First-principles data

Calculations on Al2B4P5N (C222) with DFT-PBEsol yield an energy of mixing from AlB2N3 and AlB2P3 in the I-4m2 structure of 252.1 meV/atom.